DFT results

[transition-state theory on r2SCAN+rVV10] methylated amorphous SiO2 (a model of SiOCH), with 2.8 Si-CH3 and 1.4 OH per nm², reaction O-H* + Mo(NtBu)2(NMe2)2 → O-Mo(NtBu)2(NMe2)* + HNMe2 (Mo(NtBu)2(NMe2)2 = bis(tert-butylimido)bis(dimethylamido)molybdenum), 1.45 nm² cell, gas at 10 Pa (remark: this method missed its lab check on sticking probabilities; one patch of a glass that a learned potential made; the slab may have a lower form): log10 of the net turnover frequency in s⁻¹ at 150 °C, neglecting competing reactions = 4.1, log10 of the net turnover frequency in s⁻¹ at 250 °C, neglecting competing reactions = 3.9, log10 of the net turnover frequency in s⁻¹ at 350 °C, neglecting competing reactions = 3.0, log10 of the net turnover frequency in s⁻¹ at 450 °C, neglecting competing reactions = 2.1
[transition-state theory on r2SCAN+rVV10] bare Ru(0001), reaction [C6H5N]H* + Ti(NMe2)4 → [C6H5N]Ti(NMe2)3* + HNMe2 (Ti(NMe2)4 = tetrakis(dimethylamido)titanium) at a full inhibitor layer of aniline (bound by aniline → C6H6N* + ½ H2; 1.9 per nm²), 1.57 nm² cell, gas at 10 Pa (remark: not checked against measurements; with estimated vibrations): log10 of the net turnover frequency in s⁻¹ at 150 °C, neglecting competing reactions = -1.7, log10 of the net turnover frequency in s⁻¹ at 250 °C, neglecting competing reactions = -2.7, log10 of the net turnover frequency in s⁻¹ at 350 °C, neglecting competing reactions = -3.3